formula; case; method; remark; log10 D0 (cm²/s), q = +1, 100–400 °C
H interstitial in amorphous InGaZnO4; 168-atom supercell, sample 4; HSE06 + transition-state theory with r2SCAN prefactors; "a learned potential made the glass; the activation energy is too high, to judge by measurements"; -0.6
interstitial H in a non-crystalline In-Ga-Zn mixed oxide (In:Ga:Zn = 2:1:2 by moles of metal); 161-atom supercell, sample 1; r2SCAN + transition-state theory; "a learned potential made the glass; the activation energy is too high, to judge by measurements"; -0.4